Crystal  Symmetry  Theory  Result
Li24Hf12AsN23  #146  r²SCAN  bulk modulus B_0 129 GPa
Hf2RuOs  Fm-3m  r²SCAN  total magnetic moment per atom 0.00 μ_B/atom